DFT results

| Compound | Space group | Case | Theory | CBM depth below vacuum [eV] |
|---|---|---|---|---|
| Ag2CdSiS4 | I-42m | (100) surface, 5.5 Å film | r²SCAN | 3.38 |
| Li5NBr2 | Immm | (010) surface, 14.9 Å film | MS1 | 1.55 |